r²SCAN on HSE06 geometries predicts that Ta on Hf's site next to interstitial H in HfO2 (space group Pca21) (charge -3, spin 1/2, about C1 symmetry, nucleus: Ta with 1 H at 1.79 Å and 6 O at 2.11 to 2.35 Å, part of the defect and with the most spin) (remark: the electron may be partly the host's own) has a N↑ − N↓ in the atom's Voronoi cell of 0.626 electrons.
HSE06 predicts that B on C's site next to P on Si's site in 3C-SiC (space group F-43m) (3C polytype, charge +1, spin 1/2, about Cs symmetry, nucleus: Si with 3 C at 1.89 Å and 1 B at 1.95 Å, 1.95 Å from the atom with the most spin) (remark: probably depends on the cell's size) has a N↑ − N↓ in the atom's Voronoi cell of 0.000 electrons, a net s-electron spin within the atom's projector augmented-wave sphere of -0.002 electrons, a p-orbital spin population in the atom's PAW sphere of -0.005 electrons and a d-projected spin magnetization within the atom's PAW sphere of 0.006 electrons.